Simulation summary

Q: What does PBEsol give for orthorhombic NbMo (space group Cmmm) (+1.5% shear deformation between [010] and [100])?
A: The density of states within about 0.2 eV of the Fermi level is 0.609 states/eV per atom, the mean Fermi velocity is 7.841 10⁵ m/s, the energy relative to the unstrained cell is 0.630 meV/atom and the shear stress is 0.821 GPa.

Task: estimate the r2SCAN result for monoclinic WMo₃N₄ (space group P2/m) ((010) plane strained biaxially by -1.2%).
Answer: density of states within about 0.2 eV of the Fermi level 0.416 states/eV per atom, energy relative to the unstrained cell 6.973 meV/atom and mean in-plane stress, positive in tension -9.624 GPa

Task: estimate the r2SCAN result for NiAs-type nickel monoselenide.
Answer: density of states within about 0.2 eV of the Fermi level 0.613 states/eV per atom and mean Fermi velocity 4.333 10⁵ m/s

Q: What does PBEsol give for hexagonal HfMoN₂ (space group P-6m2) ((0001) plane strained biaxially by -4.5%, remaining dimensions unchanged)?
A: The density of states within about 0.2 eV of the Fermi level is 0.318 states/eV per atom, the mean Fermi velocity is 5.147 10⁵ m/s, the energy relative to the unstrained cell is 117.3 meV/atom and the mean in-plane stress, positive in tension is -38.47 GPa.

Task: estimate the PBEsol result for MoCrB8 (space group C2/m) (+1.6% uniaxial strain along [010]).
Answer: density of states within about 0.2 eV of the Fermi level 0.112 states/eV per atom, energy relative to the unstrained cell 2.651 meV/atom and uniaxial stress, positive in tension 6.964 GPa

Task: estimate the PBEsol result for hexagonal Mn₂SeTe (space group P-6m2) ((0001) plane strained biaxially by -2.4%) (remark: doubtful).
Answer: density of states within about 0.2 eV of the Fermi level 0.144 states/eV per atom

Task: estimate the PBEsol result for Hf3Zr3O2 (space group C2).
Answer: density of states within about 0.2 eV of the Fermi level 0.652 states/eV per atom

Task: estimate the MS2 result for Sn2GeSi (space group Pmm2) (remark: doubtful).
Answer: density of states within about 0.2 eV of the Fermi level 0.031 states/eV per atom

Q: What does PBE give for gamma''-NbNi₃ (space group I4/mmm)?
A: The density of states within about 0.2 eV of the Fermi level is 0.417 states/eV per atom and the mean Fermi velocity is 4.032 10⁵ m/s.

Task: estimate the LDA result for monoclinic molybdenum diarsenide (space group C2/m) (+5.4% shear deformation between [001] and [010]).
Answer: density of states within about 0.2 eV of the Fermi level 0.322 states/eV per atom, energy relative to the unstrained cell 11.59 meV/atom and shear stress 4.159 GPa

Q: What does RPBE give for an ultrathin sheet of HfZrAs₂Br₂ (remark: doubtful)?
A: The density of states within about 0.2 eV of the Fermi level is 0.202 states/eV per atom.

Q: What does PBE give for AlB2-type yttrium diboride (space group P6/mmm)?
A: The density of states within about 0.2 eV of the Fermi level is 0.323 states/eV per atom and the mean Fermi velocity is 6.044 10⁵ m/s.

Q: What does PBE give for orthorhombic Fe₄CdB₄Pb (space group Cmmm) (pressure: 16 GPa)?
A: The density of states within about 0.2 eV of the Fermi level is 0.529 states/eV per atom, the spin polarisation near the Fermi level is -0.46 % and the largest spin moment on one atom is 1.045 μB.

Q: What does rev-vdW-DF2 give for NbWCN (space group Pmm2) (-4.5% biaxial strain in the (010) plane, other dimensions held)?
A: The density of states within about 0.2 eV of the Fermi level is 0.115 states/eV per atom, the energy relative to the unstrained cell is 135.3 meV/atom and the mean in-plane stress, positive in tension is -49.31 GPa.

Task: estimate the vdW-DF2 result for hexagonal molybdenum monophosphide (space group P6₃/mmc).
Answer: density of states within about 0.2 eV of the Fermi level 0.429 states/eV per atom and mean Fermi velocity 5.947 10⁵ m/s

Task: estimate the PBEsol result for hexagonal WMoCo₆ (space group P-6m2) ((0001) plane strained biaxially by -1%).
Answer: density of states within about 0.2 eV of the Fermi level 0.812 states/eV per atom, spin polarisation near the Fermi level -0.16 %, largest spin moment on one atom 0.306 μB, energy relative to the unstrained cell 4.778 meV/atom and mean in-plane stress, positive in tension -6.536 GPa

Task: estimate the MS2 result for hexagonal close-packed platinum.
Answer: density of states within about 0.2 eV of the Fermi level 1.577 states/eV per atom

Q: What does r2SCAN give for orthorhombic PtCuAl (space group Imm2)?
A: The density of states within about 0.2 eV of the Fermi level is 0.280 states/eV per atom and the mean Fermi velocity is 9.661 10⁵ m/s.

Q: What does optB88-vdW give for hcp Li (space group P63/mmc)?
A: The density of states within about 0.2 eV of the Fermi level is 0.487 states/eV per atom and the mean Fermi velocity is 7.655 10⁵ m/s.

Q: What does revPBE+D3(BJ) give for monoclinic Sn₅GeSi₂ (space group Cm)?
A: The density of states within about 0.2 eV of the Fermi level is 0.026 states/eV per atom.

Q: What does PBE give for LiOsO3 (space group R-3c)?
A: The density of states within about 0.2 eV of the Fermi level is 0.548 states/eV per atom, the shear modulus (Hill average) is 88.03 GPa, the Young's modulus (Hill average) is 226.1 GPa, the elastic constant C11 is 318.1 GPa, the elastic constant C12 is 113.5 GPa and the elastic constant C13 is 127.1 GPa.

Task: estimate the LDA result for hexagonal ZrNbN₂ (space group P-6m2) ((0001) plane strained biaxially by +1.5%).
Answer: density of states within about 0.2 eV of the Fermi level 0.426 states/eV per atom, mean Fermi velocity 4.235 10⁵ m/s, energy relative to the unstrained cell 9.533 meV/atom and mean in-plane stress, positive in tension 9.439 GPa

Task: estimate the PBEsol result for rhombohedral Ti₂AlRuO₆ (space group R3) (remark: doubtful: the average over energy may be far from the value at the Fermi level itself, and can even change the other way).
Answer: density of states within about 0.2 eV of the Fermi level 0.475 states/eV per atom

Q: What does revPBE give for trigonal HfZrTiN₃ (space group P3m1) ((0001) plane strained biaxially by +3%) (remark: doubtful: the k-mesh, or the interpolation on it, may be too coarse)?
A: The density of states within about 0.2 eV of the Fermi level is 0.357 states/eV per atom.

Task: estimate the PBE result for tetragonal Ir₂Pd (space group I4/mmm) (-1.5% [001] uniaxial strain).
Answer: density of states within about 0.2 eV of the Fermi level 1.298 states/eV per atom, energy relative to the unstrained cell 2.426 meV/atom and uniaxial stress, positive in tension -3.822 GPa

Q: What does PBEsol give for an ultrathin sheet of NiOCl (in the unit cell of CrOCl)?
A: The density of states within about 0.2 eV of the Fermi level is 0.771 states/eV per atom.

Q: What does PBE give for orthorhombic AgLiMn₂O₄ (space group Pmm2) (in the unit cell of NaLiMn₂O₄) (remark: doubtful)?
A: The density of states within about 0.2 eV of the Fermi level is 0.097 states/eV per atom and the spin polarisation near the Fermi level is 89.09 %.

Task: estimate the PBEsol result for GeSi5C2 (space group R3m) (+1% biaxial strain in the (0001) plane).
Answer: density of states within about 0.2 eV of the Fermi level 0.230 states/eV per atom and mean in-plane stress, positive in tension 0.287 GPa

Q: What does LDA give for orthorhombic Zr₂SiAs (space group Pmn2₁)?
A: The density of states within about 0.2 eV of the Fermi level is 0.431 states/eV per atom.

Q: What does PBEsol give for rhombohedral TaMoCSi (space group R3m) ((0001) plane strained biaxially by +0.8%)?
A: The density of states within about 0.2 eV of the Fermi level is 0.793 states/eV per atom, the mean Fermi velocity is 3.793 10⁵ m/s, the energy relative to the unstrained cell is 1.219 meV/atom and the mean in-plane stress, positive in tension is 1.790 GPa.

Task: estimate the vdW-DF-cx result for hexagonal VNbSe₄ (space group P-6m2) ((0001) plane strained biaxially by +1.6%).
Answer: density of states within about 0.2 eV of the Fermi level 0.595 states/eV per atom, spin polarisation near the Fermi level -10.31 % and largest spin moment on one atom 0.915 μB

Task: estimate the PBE result for TiSi (space group Cmmm) (started as Cmmm).
Answer: density of states within about 0.2 eV of the Fermi level 0.548 states/eV per atom